Calculated properties

crystal; case; functional; remark; result
a shorted capacitor of polar (Pca21) Hf0.5Zr0.5O2 (001) between Mo(110) electrodes; 8 cation planes thick, ordered alloy, at -1% biaxial strain, bcc Mo strained to fit the film, abrupt single-domain model, polarization counted from cubic fluorite; RPBE on r²SCAN+rVV10 geometries; not checked against measurements; out-of-plane electric field in the film (negative if it opposes the polarization) 1.0 MV/cm
polar Pca2_1 Hf0.5Zr0.5O2(001) slab between the Ti faces of two TiB2(0001) electrodes shorted together; 8 cation planes thick, ordered alloy, AlB2-type TiB2 strained to fit the film, abrupt single-domain model, polarization counted from cubic fluorite; r²SCAN+rVV10; "not checked against measurements; a band edge is near the Fermi level in r2SCAN+rVV10, so carriers may spill into the film"; out-of-plane electric field in the film (negative if it opposes the polarization) -4.0 MV/cm
(100)-oriented t-HfO2 (P42/nmc) between two iridium (110) electrodes shorted together; 8 cation planes thick, clamped to the polar phase's lattice, pseudocubic indices, fourfold axis in the plane along the polar phase's long axis, fcc Ir strained to fit the film, abrupt single-domain model; r²SCAN+rVV10; not checked against measurements; out-of-plane electric field in the film (magnitude) 0.2 MV/cm
polar Pca2_1 Hf0.5Zr0.5O2(001) slab between the Ta faces of two TaN(111) electrodes shorted together; 8 cation planes thick, ordered alloy, rock-salt TaN strained to fit the film, abrupt single-domain model, polarization counted from cubic fluorite, with 1/2 O added and 1/2 H added for each outermost cation at its top interface, polarized toward the top interface; r²SCAN+rVV10; "not checked against measurements; an electrode reconstructed"; out-of-plane electric field in the film (negative if it opposes the polarization) 1.8 MV/cm
ferroelectric Pca2_1 Hf0.5Zr0.5O2(001) film sandwiched between W(110) electrodes under short-circuit conditions; 8 cation planes thick, ordered alloy, bcc W strained to fit the film, abrupt single-domain model, polarization counted from cubic fluorite, with Sr in place of all the outermost cations and 1 O removed for each outermost cation at its top interface, polarized away from the top interface; RPBE on r²SCAN+rVV10 geometries; not checked against measurements; out-of-plane electric field in the film (negative if it opposes the polarization) 5.3 MV/cm
shorted MIM capacitor with a wurtzite Al0.67Sc0.33N(0001) dielectric and W(110) electrodes; 8 cation planes thick, ordered alloy with zigzag chains of the rarer cation, bcc W strained to fit the film, abrupt single-domain model, with 1 N added for each outermost cation at its top interface, polarized toward the top interface; RPBE on r²SCAN+rVV10 geometries; not checked against measurements; out-of-plane electric field in the film (negative if it opposes the polarization) 4.8 MV/cm
polar Pca2_1 Hf0.5Zr0.5O2(001) slab between the Ti faces of two TiN(111) electrodes shorted together; 8 cation planes thick, ordered alloy, rock-salt TiN strained to fit the film, abrupt single-domain model, polarization counted from cubic fluorite, with Mo in place of the metal of the electrode's first plane at its top interface, polarized away from the top interface; RPBE on r²SCAN+rVV10 geometries; "not checked against measurements; the film became distorted at an interface"; out-of-plane electric field in the film (negative if it opposes the polarization) -5.1 MV/cm
wurtzite Al0.67Sc0.33N(0001) sandwiched between short-circuited Ru(0001) electrodes; 8 cation planes thick, ordered alloy with zigzag chains of the rarer cation, hcp Ru strained to fit the film, abrupt single-domain model, with 1 N added for each outermost cation at its top interface, polarized away from the top interface; LDA on r²SCAN+rVV10 geometries; not checked against measurements; out-of-plane electric field in the film (negative if it opposes the polarization) -4.5 MV/cm